Simulation summary

Formula	Symmetry	Theory	Result
CdWN2	P63/mmc	r²SCAN+rVV10	bulk modulus 204 GPa
Al1 N8 Zr7	Fm3̄m, cubic	r²SCAN	net magnetic moment 0.00 μB per atom